r2SCAN run on tetragonal Al3LaTe6 in I422 finished: density = 4.82 g/cc, energy relative to competing phases = 19 meV atom⁻¹, cohesive energy per atom = 3.71 eV per atom
G0W0 from r2SCAN (with r2SCAN's spin-orbit coupling added) run on monoclinic GaSi4C4N in C2 finished: smallest direct bandgap in single-shot GW (G₀W₀) with spin–orbit effects = 2.80 eV, computed minimum direct gap minus fundamental gap from G0W0 with spin-orbit coupling = 0.00 eV
r2SCAN run on orthorhombic Pt3Ni2Fe in Cmmm finished: highest magnetic moment on any atom = 3.46 μ_B, μ_0M_s = 0.93 T, unsigned degree of spin polarisation at EF = 49 %, energy of the lowest non-ferromagnetic order relative to the ferromagnetic state = 48 meV per magnetic atom
r2SCAN+rVV10 run on K2CuGaAs2 in P42/m, elements: metals (remark: another defect is cheaper) finished: energy cost of the most favourable interchange of two atoms of different species = 1.74 eV
r2SCAN run on (010)-oriented monoclinic ZnSc4HfAs6O24 surface in Cm finished: ionisation energy = 7.55 eV
r2SCAN, from the Fermi surface run on tetragonal Al2WTi in I4/mmm finished: mean free-carrier plasma frequency ωpl = 4.67 eV
PBEsol run on orthorhombic GaCoY in Pnma finished: density = 7.06 g/cc, energy relative to competing phases = -23 meV atom⁻¹, N(EF) = 0.68 per eV per atom
the study of doping limits (r2SCAN, against HSE06's band edges) run on thoreaulite (Ta2SnO6) finished: p-type pinning energy relative to the VBM = 0.70 eV, n-type pinning energy below the CBM = 0.83 eV